Y2AuIn (Fm-3m) was studied in DFT-r2SCAN, where its energy of formation equals -0.73 eV per atom.
Zn3ScAlO6 (#160) was studied in DFT-r2SCAN, where its energy of formation equals -2.50 eV per atom.
Within derived from harmonic phonons (r²SCAN+U, with PBE+U's Born charges), Ba2CoTeO6 (#225) is found to have a harmonic heat capacity per volume at 298 K by r2SCAN+U of 2.49 MJ/(m³·K).
Within r²SCAN, of the electrons alone, at long wavelengths, LuPaO4 (#123) is found to have a refractive index of 2.254 and a birefringence of 0.110.